{"formula": "alpha-quartz SiO2", "sg": "P3221", "case": "S on O's site next to interstitial Cu, charge 0, spin 1/2, about C1 symmetry, nucleus: Cu with 2 O at 2.15 to 2.22 Å, 1 S at 2.22 Å and 1 Si at 2.26 Å, part of the defect and with the most spin", "xc": "DD-PBE0 on HSE06 geometries", "remark": "transition-metal guests' couplings missed their lab check; this charge is never the stable one; much of the isotropic part may be the PAW potential's error; the orbital term is left out, and may be large", "isotropic hyperfine coupling constant a_iso for ⁶³Cu [MHz]": 1221}
{"formula": "monoclinic HfO2", "sg": "P2_1/c", "case": "Ca_{Hf}–Cu_{i}, charge +2, spin 1/2, about C1 symmetry, nucleus: Cu with 4 O at 1.80 to 1.83 Å, 1 Ca at 2.56 Å and 1 Hf at 2.60 Å, part of the defect, 3.86 Å from the atom with the most spin", "xc": "DD-PBE0 on HSE06 geometries", "remark": "transition-metal guests' couplings missed their lab check", "isotropic hyperfine coupling constant a_iso for ⁶³Cu [MHz]": -2.22, "axial hyperfine parameter b of copper-63 (A∥ = a_iso + 2b) [MHz]": 0.21}